With transition-state theory on r²SCAN+rVV10, we obtain for the reaction Si-O + H2O → Si-OH + H-O of one molecule with one Si-O bond in organosilicate glass (SiCOH) with CH3/Si = 2/3 (Si₂₇C₁₈O₄₅H₅₄ model) (at one 1.61 Å bond picked for a low transition state, with the attacked Si bonded to 4 O, and the leaving O to 2 Si at an angle of 133° to the bond) (remark: not checked against measurements; the glass is a bond-switching model; no tunnelling or back reaction) a log10 of the attempt frequency in s⁻¹ at 900 °C, including the zero-point energy factor of 12.1.